First-principles data

cubic ordered Mg₀.₇₅Cd₀.₂₅Te in No. 215, As_Cd defect, atomically ordered alloy; DD-RSH-CAM (remark: this charge state isn't settled); shortest As–Te separation, defect charge +2 2.69 Å; off-centre displacement of the As atom at charge +2 0.01 Å